hexagonal Ni3N by r2SCAN meta-GGA => volume 9.6 Å³/atom
GaTi4Ge7 (No. 5), Pb incorporated on the Ge sublattice (site 1 of 5), 1 in 28 by r2SCAN+rVV10+SOC (remark: doubtful: it includes the strain energy of another functional's geometry) => energy of substitution 1.50 eV
Ti2CoNiSi2 (Pmc21), (010) surface, 13.8 Å film by HISS => average DOS within approximately ±0.2 eV of the Fermi level 0.366 states/eV per atom
Nb2Mo (I4/mmm), (001) surface, 4.9 Å film by DFT (PBEsol) => average DOS within approximately ±0.2 eV of the Fermi level 0.858 states/eV per atom
Sc4Fe2Si3Ge (No. 8) by DFT (PBEsol) => average DOS within approximately ±0.4 eV of the Fermi level 0.720 states/eV per atom, energy relative to the composition-weighted average of FeSc2Si2 and FeSc2Ge2 in their Immm forms 2.496 meV per atom
PtSn2NbTe4Se4 (No. 10) by SCAN (remark: doubtful: it includes the strain energy of another functional's geometry) => heat of formation -0.34 eV atom⁻¹
Zr6FeAs2 (P31m), Ge substituting for As, 1 in 6 by mBEEF (remark: doubtful: it includes the strain energy of another functional's geometry) => energy of substitution 0.91 eV
MnCa2I6 (No. 148), atomically thin sheet, 1 layer by HISS => max. atomic spin moment ms 4.753 Bohr magnetons
GaInS3 (No. 169), Cd incorporated on the In sublattice, 1 in 6 by r2SCAN+rVV10 => total spin magnetic moment of the cell 1 Bohr magnetons, max. atomic spin moment ms 0.227 Bohr magnetons
Cu3NiCo (No. 160), (11-20) surface, 5.0 Å film by HISS => E_vac − EF 4.22 eV
Si5C (No. 10) by WC => average DOS within approximately ±0.4 eV of the Fermi level 0.112 states/eV per atom
In7Rh4Y3 (No. 2), neutral native In interstitial, 28-atom cell, from the pure elements by SevenNet-l3i5 (machine-learned potential) => E_form 0.71 eV
Pt3SnS8 (No. 164) by HSE06+D3 => energy relative to the composition-weighted average of SnS2 and PtS2 in their P-3m1 forms -6.020 meV per atom
Mo4W3 (No. 139), neutral W vacancy (next to 8 Mo), 35-atom cell by DFT (PBEsol) => average DOS within approximately ±0.4 eV of the Fermi level 0.575 states/eV per atom
EuFe2Si2 (I4/mmm), Ru substituting for Fe, 1 in 10 by HSE06 hybrid DFT => average DOS within approximately ±0.4 eV of the Fermi level 0.392 states/eV per atom, spin polarization near the Fermi level 38.28 %, total spin magnetic moment of the cell 56.78 Bohr magnetons, max. atomic spin moment ms 6.862 Bohr magnetons
Rh2RuZr3 (No. 123), neutral antisite Rh on the Ru sublattice, 24-atom cell by HLE17 => average DOS within approximately ±0.4 eV of the Fermi level 0.927 states/eV per atom
ZrBrCl (R3m), sheet, 1 layer by HSE06+BSE => binding energy E_bind of the lowest momentum-direct exciton 0.708 eV, photon energy of the first optically allowed exciton resonance 1.392 eV
Cu3BaS3 (No. 223), neutral S vacancy, 28-atom cell, from the pure elements by r2SCAN meta-GGA (remark: doubtful: two programs disagree under PBEsol) => E_form 2.61 eV
AgTa8 (No. 139), (100) surface, 9.6 Å film by r2SCAN meta-GGA => average DOS within approximately ±0.2 eV of the Fermi level 0.957 states/eV per atom
ordered Ga0.4Al0.6N (No. 139), (110) surface, 8.2 Å film by HSE06 hybrid DFT => EA 2.21 eV
Te (No. 221), substitutional In, 1 in 64 by rev-vdW-DF2 (remark: doubtful: it includes the strain energy of another functional's geometry) => energy of substitution -0.73 eV
AlIr2W (No. 123), (110) surface, 10.0 Å film by DFT (PBEsol) => surface energy per unit area 3.17 J m-2
CdHg4Se2Te3 (R3m) by r2SCAN meta-GGA => heat of formation -0.27 eV atom⁻¹
SnGeO3 (P21/c) by DFT-LDA => hole conductivity effective mass (directional harmonic mean) 1.237 m_0